PBE gives Lu₂PBi (R3̄m, no. 166) (remark: doubtful: it includes the strain energy of another functional's geometry) an E_f of -1.11 eV per atom.
MACE-MPA-0 (machine-learned potential) predicts that ReCoP (Pnma, no. 62) has a cell volume per atom of 11.7 Å³/atom.
PBEsol predicts that Ge5SiC2 (P3m1) has a unit-cell parameter a of 3.587 Å, a lattice parameter c of 12.03 Å, a D_calc of 5.145 g/cm3, a mean nearest-neighbor separation of 2.132 Å and a shortest nearest-neighbor distance of 1.990 Å.
PBE gives the NbMo₂(100) surface (Fmmm, no. 69) (t_film = 4.8 Å) a mean density of states in a window of roughly ±0.2 eV centred on E_F of 1.343 states/eV per atom.
WC gives the rutile tin(IV) oxide(001) surface (t_film = 6.4 Å) a γ_surf of 1.80 J/m2.
PBEsol gives a (111) surface slab of NbCd₃ (thickness of about 12 Å, with substitution of the outermost Cd by Pb) a mean density of states in a window of roughly ±0.2 eV centred on E_F of 0.626 states/eV per atom.
r2SCAN gives the copper(111) surface (t_film = 16.8 Å) (remark: doubtful: it includes the strain energy of another functional's geometry) a γ_surf of 1.49 J/m2. Measurements on Cu (Fm-3m) find a mean surface energy of 1.725 J/m².
PBEsol predicts that the platinum ditelluride(112̄0) surface (P3̄m1, no. 164) (t_film = 4.1 Å) (remark: doubtful) has a mean density of states in a window of roughly ±0.2 eV centred on E_F of 0.552 states/eV per atom.